Simulation summary

Formula; Space group; Case; Theory; Remark; Result
third transition state in the aqueous cleavage of the Zr-O bond of Zr(OH)3-OZr(OH)3 (a cluster model of ZrO2) by HO2⁻ (keeping its O-O bond); -; "3 further explicit waters, etchant at 1 mol/L, a path on which the metal first binds the new group; at this point: H transfer"; ωB97M-V/SMD//B3LYP-D4; -; "Wiberg bond index (WBI) for the Zr-O bond to the departing group 0.47; central Zr atomic charge (IAO) 1.70 e; net atomic charge of the leaving O from IAO population analysis -0.85 e"
alpha-Al2O3; R-3c; C on Al's site next to Ca on Al's site, charge -3, spin 1/2, about C1 symmetry, nucleus: O with 4 Al at 1.85 to 1.99 Å, 2.39 Å from the atom with the most spin; r2SCAN on HSE06 geometries; -; "electric quadrupole interaction constant eQV_zz/h of O-17 2.51 MHz; spin density integrated over the atom's Voronoi cell 0.032 electrons"
gaseous Pt(MeCp)Me2(NH2); -; name: amidodimethyl(methylcyclopentadienyl)platinum; binary-encounter-Bethe (BEB) theory on Hartree-Fock orbitals with an ωB97M-V threshold; not checked against measurements; "peak electron-impact TICS 27.8 Å²; electron energy at the ionization cross section maximum 76 eV"
zircon-type HfO4Si; -; Cu_Hf, overall spin moment 3 μB when the defect charge is 0, 2 μB when it is -1; DD-r2SCAN; "the same atoms are lower as another defect; the spin is unsure; such values missed their lab check"; "vertical transition energy for radiative electron capture, initial charge state 0 5.46 eV; E_abs for electron photoemission to the conduction band from q = -1 (vertical) 8.01 eV; photon energy of vertical emission on hole capture at charge -1, if radiative 0.58 eV; optical ionization energy (vertical) for hole detrapping from charge 0 3.12 eV"
amorphous InGaO_x (In/Ga = 2/1); -; "O atom (bonded to 3 In and 1 Ga; 3.88 Å from the defect) at an O vacancy with one H 4.3 Å away (charge -1; as H on metal; the missing O was bonded to 2 In and 1 Ga; the metals nearest to the vacant site are In at 1.8 Å, In at 2.0 Å, In at 2.2 Å, In at 2.3 Å and In at 3.8 Å)"; LAK on r2SCAN geometries; "such values missed their lab check; a learned potential made the glass; it may ionize in a larger cell; metals trap two of the electrons, and in HSE06 such forms are almost never as stable as charge +1"; ¹⁷O quadrupole coupling constant (C_Q) 1.94 MHz
aqueous complex formation ([TiO(H2O)5]^2+ + C2H6O2 = [TiO(C2H6O2)(H2O)3]^2+ + 2 H2O); -; ligand, in any protonation state: ethylene glycol; DLPNO-CCSD(T)/CBS//B3LYP-D4 plus ωB97M-V/SMD solvation with no outer waters; not checked against measurements, and ωB97M-V/SMD's mean absolute error on binding constants is 9.3 log units; logarithm of the equilibrium constant (log_10 K) at 25 °C 1.3
AlN(0001) with 3/4 ML of F (1 ML = one per top-layer Al atom); -; "C atom (in C2H5Zn; bonded to 2 H, C and Zn) of reacted ZnEt2 (split into C2H5Zn (on F) and C2H5 (on Al)), at a coverage of 1.00/nm²"; r2SCAN ΔSCF on r2SCAN+rVV10 geometries; "its lab check passed, but had no case like this; the slab has an unscreened polarization field; the slab's own field lowers the top's lines by roughly 0.55 eV against the substrate's; other products may be lower"; C 1s binding energy (referenced to the vacuum level of the adsorbate-free surface, calibrated to one measured line) 288.89 eV
Al,Nb-codoped polar orthorhombic HfO2 (Pca2₁) with 6.25% Al and 6.25% Nb on the cation sites; -; polar-phase (001) in-plane lattice, ε∥ = -2%, this phase in its lowest-energy epitaxial orientation, single quasirandom Hf28Al2Nb2O64 supercell; LDA; not checked against measurements; relative energy (polar Pca2_1 film = 0) -17.3 meV per formula unit